Calculated properties

[ωB97M-V with measured sublimation enthalpies and rev-vdW-DF2's formation energy of the solid] reaction 2 Ti(N(CH3)2)2Cl2(g) + 2 SiH4(g) → TiSi2(s) + TiCl4(g) + 4 CH3NCH2(g) + 6 H2(g) (remark: this method missed its lab check): ΔH_rxn(298 K) = 4.36 eV